Simulation summary

Crystal & Symmetry & Case & Theory & Remark & Result \\
\hline
MoOCl3 + NH3 → Mo(NH2)(OH)Cl3 addition transition state in the gas phase & - & on the doublet surface & ωB97X-D3(BJ) & - & bond-breaking H···N distance 1.54 Å; H–N Mayer BO (bond being broken) 0.23; forming Mo–N bond length 2.08 Å; Mayer bond order (MBO) of the Mo–N bond being formed 0.80; forming H–O bond length 1.12 Å; Mayer bond order (MBO) of the H–O bond being formed 0.60 \\
reaction 2 Ru(chd)(CO)3(g) + 9 SiH2Cl2(g) → Ru2Si3(s) + 2 C6H6(g) + 6 SiHCl3(g) + 6 CO(g) + 8 H2(g) & - & chd: 1,3-cyclohexadiene & rev-vdW-DF2 & this method missed its lab check, putting depositions too far uphill & reaction energy without zero-point or thermal corrections 1.41 eV; ΔrG at 200 °C, pi = 1 bar for every gas -5.89 eV; ΔrG at 300 °C, pi = 1 bar for every gas -7.20 eV; ΔrG at 400 °C, pi = 1 bar for every gas -8.51 eV \\
amorphous In-Ga-Zn-O (In:Ga:Zn = 2:1:1) & - & In atom (bonded to 6 O at 2.14 to 2.26 Å) (the higher in coupling of 2 such), pristine, quenched model 3 & r2SCAN with semicore states & such values missed their lab check, which had only other elements; a learned potential made the glass & indium-115 quadrupolar coupling C_Q 188 MHz \\
amorphous In-Ga-Zn-O (In:Ga:Zn = 1:3:6) & - & Ga atom (bonded to 4 O; to 5 O without the defect; 3.63 Å from the defect) at an O vacancy holding two H (charge 0; as two H on metals; the missing O was bonded to 1 Ga and 3 Zn; nearest metals Zn at 2.0 Å, Zn at 2.1 Å, Ga at 2.6 Å, Zn at 2.8 Å and Zn at 3.3 Å) & LAK on r2SCAN geometries & such values missed their lab check; a learned potential made the glass; the sign means little, as η is near 1 & NQCC C_Q for Ga-71 9.9 MHz \\
loss of OH from WF2(OH) to give WF2 in the gas phase & - & - & PBE0-D3(BJ)//ωB97X-D3(BJ) & not checked against measurements; a ground state's spin is unsure & energy required to break the bond at T = 0 K 4.51 eV \\
gas-phase dissociative ionization e⁻ + FeCpEt(CO) → FeEt(CO) + Cp⁺ + 2 e⁻ & - & - & B2GP-PLYP-D3(BJ)//ωB97X-D3(BJ) & not checked against measurements; a ground state's spin is unsure; spin-contaminated & minimum energy thermochemically required for the reaction at 0 K 11.79 eV \\
amorphous In-Ga-Zn-O (In:Ga:Zn = 1:2:1) & - & In atom (bonded to 6 O; 3.95 Å from the defect) at interstitial H (charge +1; as a hydroxyl; nearest metals Ga at 2.3 Å, Zn at 2.4 Å, Ga at 2.5 Å, Zn at 2.7 Å and Ga at 2.9 Å) & DFT-r2SCAN & not checked against measurements; a learned potential made the glass; without the cell's charged background, about 0.2 eV higher per unit of positive charge; with the core hole its sign may differ & In 1s binding energy shift without final-state effects, relative to the In average in the defect-free film -0.18 eV; initial-state In 1s core-level shift (CLS) from the same atom's binding energy in the pristine structure -0.07 eV \\
wurtzite GaN & P63mc & Ga on N's site, charge +2, spin 1, about C3v symmetry, nucleus: N with 4 Ga at 1.92 to 1.95 Å, 6.41 Å from the atom with the most spin, mean of 6 alike & PBEsol on HSE06 geometries & the sign means little, as η is near 1 & ¹⁴N quadrupole coupling constant e²qQ/h -0.14 MHz \\
aqueous Si-O scission with OH⁻ as the etching species (Si(OH)F2-OSi(OH)3 cluster for SiO2) & - & explicit solvation by 3 further H2O, 1 mol dm⁻³ etchant, by an associative mechanism & ωB97M-V/SMD//B3LYP-D4 & this method missed its lab check & gas-phase electronic contribution to the activation free energy at 25 °C 57.9 kJ/mol; ΔΔG‡_solv (continuum model, 25 °C) 16.2 kJ/mol; ZPE part of the Gibbs barrier (25 °C) -10.2 kJ/mol; thermal enthalpy correction to ΔG‡ (excluding ZPE) at 25 °C 1.0 kJ/mol; entropy correction (-TΔS) to the Gibbs activation energy at 25 °C -5.0 kJ/mol \\
180° DW on (21-30) in wurtzite-type LiI & - & IDB*-type boundary kinked every 2½ cells, advancing by displacement of its kinks & HSE06 on r2SCAN+rVV10 geometries & not checked against measurements & domain wall formation energy per unit area 24.2 mJ/m²; barrier to domain-wall propagation by one step, whole wall moving together 18.4 mJ/m² \\
P in place of one Si atom 5.1 Å below the Si/Ti-terminated Ti5Si3(0001) surface & - & - & RPBE on rescaled rev-vdW-DF2 geometries & the same calculation in rev-vdW-DF2 missed its lab check on pure metals & ΔE for host + PH3(g) → host with P in place of one Si + 3/2 H2(g) + Si(s) -0.76 eV \\
non-crystalline Al2O3 with 7.2 surface OH groups per square nanometer & - & WF6 adsorbed, in-plane cell area 1.11 nm² & transition-state theory on r2SCAN+rVV10 & not checked against measurements; includes a surface proton's move; one patch of a glass that a learned potential made; the slab has a lower form & Arrhenius Ea for molecular desorption at 250 °C 1.83 eV; log10 of the desorption prefactor of the molecularly adsorbed species in s⁻¹ at 250 °C 18.6; decadic logarithm of the molecular desorption rate constant in s⁻¹ at 150 °C -3.2; decadic logarithm of the molecular desorption rate constant in s⁻¹ at 250 °C 0.9; decadic logarithm of the molecular desorption rate constant in s⁻¹ at 350 °C 3.8; decadic logarithm of the molecular desorption rate constant in s⁻¹ at 450 °C 5.8 \\
reaction TiHCpCl2* → TiCpCl2* + H* on Al-terminated Al3Ti(110) & - & - & RPBE//rev-vdW-DF2 & this method puts whole depositions too far uphill & reaction energy with each species adsorbed separately 0.08 eV \\
a-Si3N4 surface bearing 4.3 NH2 groups and 4.3 NH groups per nm² & - & butylsilane adsorbed, in-plane cell area 1.16 nm² & transition-state theory on rev-vdW-DF2//r2SCAN+rVV10 & not checked against measurements; one patch of a glass that a learned potential made; the slab has a lower form & Arrhenius Ea for molecular desorption at 250 °C 0.49 eV; decadic logarithm of the molecular desorption rate constant in s⁻¹ at 150 °C 11.5; decadic logarithm of the molecular desorption rate constant in s⁻¹ at 250 °C 12.6 \\
Bi on Ta's site in amorphous Ta2N & - & mean over sites & DFT-r2SCAN & a learned potential made the glass & Bi Bader charge -0.26 e; Bader volume of Bi 22.8 Å3; magnetic moment of Bi 0.0 μB; d_min(Bi–X), X = any neighbouring atom 2.61 Å \\
elementary step C2H2* + * → CHC* + H* on Ir(211) & - & - & optB88-vdW//rev-vdW-DF2 & the same calculation in rev-vdW-DF2 missed its lab check & Ea from the adsorbed reactant 0.58 eV; transition-state energy referenced to the vapour-phase reactant -2.64 eV \\
initially bare Pt(111), after adsorbing 11.2 Br per nm² & - & 0.80 nm² cell & rev-vdW-DF2//r2SCAN+rVV10 & a rebuilt layer, which a real surface needn't reach; r2SCAN+rVV10 missed its lab check on level shifts; r2SCAN+rVV10's magnetism here may be an artefact & work function Φ 6.45 eV; Δφ vs. the unmodified surface 0.52 eV \\
Al-doped SiGe (F-43m, 6.25% of Ge sites substituted, 1.5×10²¹ cm⁻³) & - & periodically doped ordered alloy, neutral impurities, r2SCAN cell parameters from before doping, excluding SOC & TASK on r2SCAN geometries & the same calculation in HSE06 missed its lab check & calculated bandgap shift of the undoped host with the same number of holes and a uniform compensating background 0.035 eV; m*_opt (undoped host + jellium, same hole concentration) 0.322 m_0; unscreened Drude plasma frequency of the pure host with equivalent jellium-compensated hole doping 2.50 eV \\
CoSi2(111) (bare, Si-Co-Si termination) & - & surface Si atom (bonded to 3 Co and 3 Si, and to C of the adsorbate; level with the adsorbate-free surface's top heavy atom) beside reacted ZnEt2 (split into C2H5Zn (on Co and Si) and C2H5 (on Si)), surface concentration Γ = 0.91 nm⁻² & r2SCAN ΔSCF on r2SCAN+rVV10 geometries & its lab check passed, but had no case like this; other products may be lower & Si 2p3/2 core-level binding energy relative to EF (calibrated against one experimental peak) 98.93 eV; ΔBE(Si 2p3/2) vs. the substrate peak -0.46 eV; initial-state component of the Si 2p3/2 binding energy shift with respect to the substrate line -0.45 eV; Si 2p3/2 XPS shift due to final-state effects, measured from the substrate's own peak -0.01 eV \\
6-cation-layer unsupported (001) slab of anatase TiO2 (space group I41/amd) & - & cell: 2×2, cell area: 57 Å², NH3 uptake: 3 per face per cell & one-shot HSE06 on r2SCAN+rVV10 orbitals and geometries & not checked against measurements; sensitive to the arrangement of H; one-shot gaps come out too wide in this compound; the k-mesh can miss a band edge & bulk-based electron affinity of the surface with the higher vacuum level 2.22 eV; Eea relative to the bulk conduction-band edge (face with the lower vacuum energy) 1.65 eV \\
clean Co(0001) & - & reaction EtOH → C2H5O* + H* (by C-H scission; EtOH = ethanol), in-plane cell area 0.84 nm² & r2SCAN+rVV10 & this method missed its lab check on barriers & activation energy from the adsorbed state 0.91 eV; transition-state energy referenced to the reactants at infinite separation 0.14 eV \\
reaction SiI* + H* → HI* + Si* on Si-terminated ZrSi2(021) (axes c < a < b) & - & - & optB88-vdW//rev-vdW-DF2 & not checked against measurements & reaction energy with each species adsorbed separately 1.37 eV \\
clean Cu(111) & - & reaction RuO4 → RuO3* + O* at a full inhibitor layer of iodoethane (bound by EtI → C2H5* + I*; 2.7 per nm²), less one molecule per cell,, in-plane cell area 1.48 nm² & r2SCAN+rVV10 & - & r‡(Ru–O) for the reacting atoms 2.67 Å; r‡(Ru–Cu) for the reacting atoms 2.58 Å; r‡(O–Cu) for the reacting atoms 1.87 Å \\
AlCl2I* -> AlClI* + Cl* on γ-TiAl(110) with Al termination & - & - & r2SCAN+rVV10//rev-vdW-DF2 & the same calculation in rev-vdW-DF2 missed its lab check; the slab's lower magnetic state isn't used & Ea from the adsorbed reactant 0.22 eV; transition-state energy referenced to the vapour-phase reactant -2.01 eV \\
a free-standing (011) film of 8 cation layers cut from polar orthorhombic (Pca21) Hf0.5Zr0.5O2 & - & polar axis c, Hf and Zr in alternate planes, with 2 H2O taken up on each face per 37 Å² cell & PBEsol on r2SCAN+rVV10 geometries & not checked against measurements; includes the effect of the field from its faces' net charge; it may have no barrier to the lower form; only metastable & surface excess energy per unit area relative to the parent crystal and gaseous H2O at 0 K, averaged over both sides 0.301 J/m^2; relative energy ΔE taking the bulk m-phase (P21/c) and isolated H2O at 0 K as zero 143.3 meV per cation \\
gas-phase dissociative electron attachment e⁻ + acnac → CH3NCCHC(O)CH3⁻ + CH3 & - & parent molecule: the neutral radical of the 4-methylamino-3-penten-2-onato ligand & CCSD(T)//ωB97X-D3(BJ) & not checked against measurements & minimum energy thermochemically required for the reaction at 0 K 1.30 eV \\
gaseous IrF5 & - & 10 Pa in a N2 background of 100 Pa & unimolecular rate theory on r2SCAN-D4//PBE0-D3(BJ) & the same calculation in ωB97M-V missed its lab check on main-group rates & upper-limit log10 k_tot (k_tot in s⁻¹), single-step unimolecular dissociation, all channels, 100 °C -11.8; upper-limit log10 k_tot (k_tot in s⁻¹), single-step unimolecular dissociation, all channels, 200 °C -6.1; upper-limit log10 k_tot (k_tot in s⁻¹), single-step unimolecular dissociation, all channels, 300 °C -2.6; upper-limit log10 k_tot (k_tot in s⁻¹), single-step unimolecular dissociation, all channels, 400 °C -0.4; temperature where the upper bound to the summed rate of one-step unimolecular decomposition pathways equals 0.01 s⁻¹ 325 °C \\
twin boundary on (20-21) in WC-type TaN & - & - & RPBE & not checked against measurements; a lower structure may exist & GB energy 2.208 J/m^2 \\
bilayer of α-In2Se3-type In2S3 (fourfold side down) sliding from AbBcA BaAcB to AbBcA CbBaC stacking & - & anion positions in capital letters, lowest atomic plane first & DFT (LDA) & not checked against measurements; rough, as the gap is nearly or fully closed; a layer's own planes slip at some shifts, so it may keep its form only by symmetry & change in electrostatic potential difference across the slab (vacuum above minus vacuum below) -2.7 mV; 2D switchable OOP polarization (half the absolute change in dipole moment per area) 0.012 pC/m; peak interlayer shear stress (out of AbBcA BaAcB stacking) 366 MPa \\
otherwise clean GaAs(001)-c(4×4)β & - & reaction C2H5* → C2H5(g) (desorption of a radical) at a surface As atom, a neighbouring As bears nothing, the dimer is the middle one of its block, 1.28 nm² cell & r2SCAN+rVV10 & - & length of the As-C bond before it breaks 1.97 Å \\
amorphous In-Ga-Zn-O (In:Ga:Zn = 1:1:4) & - & O atom (bonded to 2 In and 2 Zn; 2.83 Å from the defect) at an O vacancy holding one H (charge +1; as H on metal; the missing O was bonded to 1 In and 3 Zn; nearest metals Zn at 1.9 Å, Zn at 1.9 Å, Zn at 1.9 Å, In at 2.4 Å and Zn at 3.4 Å) & DFT-r2SCAN & not checked against measurements; a learned potential made the glass; without the cell's charged background, about 0.2 eV higher per unit of positive charge; with the core hole its sign may differ & O 1s binding energy shift without final-state effects, relative to the O average in the defect-free film -0.03 eV; initial-state O 1s core-level shift (CLS) from the same atom's binding energy in the pristine structure 0.19 eV \\
2H-AlN & - & interstitial Cr (Cr_i) diffusion, path: the lowest for long-range travel within one plane, charge +3 & DFT-HSE06 & not checked against measurements & Em 2.42 eV \\